DFT results

the reaction Ru(dmbd)(CO)3* → Ru(CH3C(CH)C(CH2)CH3)(CO)3* + H* on Ru(0001) precovered with 7.5 NH per nm², 1.59 nm² cell, dmbd: 2,3-dimethylbutadiene; harmonic transition-state theory on optB88-vdW//rev-vdW-DF2 (remark: the same calculation in rev-vdW-DF2 missed its lab check on clean surfaces' barriers; may be too fast, as any rise to the separated fragments isn't counted); log10 of the forward rate constant in s⁻¹ at 200 °C 4.6; log10 of the forward rate constant in s⁻¹ at 300 °C 6.2; log10 of the forward rate constant in s⁻¹ at 400 °C 7.4; base-10 logarithm of the reaction probability per incident gas molecule at 300 °C, if not blocked by the layer 0.0
SiH<sub>3</sub>Cl* dissociation into SiH<sub>2</sub>Cl* and H* on the Si-terminated C49-TiSi<sub>2</sub>(021) surface (a < c < b); harmonic transition-state theory on r2SCAN+rVV10//rev-vdW-DF2 (remark: the same calculation in rev-vdW-DF2 missed its lab check on barriers; the saddle has no imaginary mode on a rigid slab); log10 of the forward rate constant in s⁻¹ at 200 °C 11.3; log10 of the forward rate constant in s⁻¹ at 300 °C 11.5; log10 of the forward rate constant in s⁻¹ at 400 °C 11.6; log10 of the backward rate constant in site⁻¹ s⁻¹ at 300 °C and unit coverages 1.6; log10 of the reactive uptake coefficient per gas-surface collision at T = 300 °C -1.2
reaction Ta((CH3)3CN)(N(CH3)2)2(NH3)* → Ta((CH3)3CN)(N(CH3)2)(NH3)* + N(CH3)2* on N-terminated ε-TaN(10-11); harmonic transition-state theory on RPBE//rev-vdW-DF2 (remark: the barrier may be too low, as DFT didn't follow the whole path); log10 of the forward rate constant in s⁻¹ at 200 °C 6.3; log10 of the forward rate constant in s⁻¹ at 300 °C 7.6; log10 of the forward rate constant in s⁻¹ at 400 °C 8.6; log10 of the backward rate constant in site⁻¹ s⁻¹ at 300 °C and unit coverages -2.6
AlH(CH<sub>3</sub>)F_ads → Al(CH<sub>3</sub>)F_ads + H_ads on aluminum-terminated RuAl(100); harmonic transition-state theory on RPBE//rev-vdW-DF2; log10 of the forward rate constant in s⁻¹ at 200 °C 4.1; log10 of the forward rate constant in s⁻¹ at 300 °C 5.8; log10 of the forward rate constant in s⁻¹ at 400 °C 7.0; log10 of the backward rate constant in site⁻¹ s⁻¹ at 300 °C and unit coverages 11.3; log10 of the reactive uptake coefficient per gas-surface collision at T = 300 °C 0.0
reaction Ni(CH3CH(CH2)CH3)Cl* + H* → NiCl* + CH3CH(CH3)CH3* on Al/Ni-terminated NiAl(110); harmonic transition-state theory on optB88-vdW//rev-vdW-DF2 (remark: the same calculation in rev-vdW-DF2 missed its lab check on barriers); log10 of the forward rate constant in s⁻¹ at 200 °C, per site at unit coverages 8.4; log10 of the forward rate constant in s⁻¹ at 300 °C, per site at unit coverages 9.2; log10 of the forward rate constant in s⁻¹ at 400 °C, per site at unit coverages 9.8; log10 of the backward rate constant in site⁻¹ s⁻¹ at 300 °C and unit coverages 6.3
the reaction C2H2* → 2 CH* on Rh(111) precovered with 4.0 N per nm², 1.01 nm² cell; harmonic transition-state theory on r2SCAN+rVV10//rev-vdW-DF2 (remark: the same calculation in rev-vdW-DF2 missed its lab check on clean surfaces' barriers; the saddle has no imaginary mode on a rigid slab; DFT didn't follow the whole path; the slab's lower magnetic state isn't used); log10 of the forward rate constant in s⁻¹ at 200 °C 6.4; log10 of the forward rate constant in s⁻¹ at 300 °C 7.5; log10 of the forward rate constant in s⁻¹ at 400 °C 8.3; log10 of the backward rate constant in site⁻¹ s⁻¹ at 300 °C and unit coverages 5.4
surface step CH<sub>3</sub>C(CH)O* + O* → CH<sub>3</sub>C(C)O* + OH* on the (321) face of molybdenum; harmonic transition-state theory on optB88-vdW//rev-vdW-DF2 (remark: the same calculation in rev-vdW-DF2 missed its lab check on barriers); log10 of the forward rate constant in s⁻¹ at 200 °C, per site at unit coverages -0.1; log10 of the forward rate constant in s⁻¹ at 300 °C, per site at unit coverages 2.1; log10 of the forward rate constant in s⁻¹ at 400 °C, per site at unit coverages 3.7; log10 of the backward rate constant in site⁻¹ s⁻¹ at 300 °C and unit coverages 2.9
CH<sub>3</sub>NH* dissociation to CH<sub>3</sub>* + NH* on Si-terminated WSi<sub>2</sub>(112) (tetragonal phase); harmonic transition-state theory on RPBE//rev-vdW-DF2 (remark: the surface itself rearranges); log10 of the forward rate constant in s⁻¹ at 200 °C -13.9; log10 of the forward rate constant in s⁻¹ at 300 °C -9.3; log10 of the forward rate constant in s⁻¹ at 400 °C -6.0; log10 of the backward rate constant in site⁻¹ s⁻¹ at 300 °C and unit coverages -14.2